DFT results

Task: estimate the r2SCAN result for S migration by the interstitial mechanism in TiAlN2 [I41/amd] (at rest S takes a site of N and pushes that atom out, at the highest saddle for diffusion in three dimensions, S next to 2 N and 1 Al and 1 Ti, host Al displaced off the lattice sites).
Answer: d_min(S-N) 1.67 angstrom, d_min(S-Al) 2.02 angstrom, d_min(S-Ti) 2.04 angstrom, distance from S to the nearest occupied ideal N lattice site 1.30 angstrom, S displacement from the center of the nearest Al vacancy 1.3 angstrom and S hop length 2.20 angstrom